Simulation summary

## Ag3PTe4 in Pmn21
G0W0 with spin-orbit coupling results
theoretical E_g: 0.38 eV

## Cd3BO7P in Pna21
r²SCAN results
net magnetic moment μ: 0.00 Bohr magnetons per atom

## IrNiZr in Imma
r²SCAN results
volume per atom: 15.2 Å³/atom

## In2Li2SiS6 in Cc
r²SCAN results
ρ: 3.13 g/cm³
decomposition energy ΔE_d (compound minus competing phases): -9 meV/atom
atomisation energy per atom: 3.79 eV/atom
experimental value: density = 3.203 g/cm³ (monoclinic, calculated from X-ray cell)

## LaSbO4 in C2/c, (021) surface
r²SCAN results
surface energy per unit area: 0.86 J m-2

## VNbO4 in Pbcn
HSE results
theoretical E_g: 1.89 eV

## Mg3Au2Sn in P-3m1
r²SCAN results
B_0: 72 GPa

## Ga7InCu8O16 in C2/m
r2SCANh results
volume per atom: 11.1 Å³/atom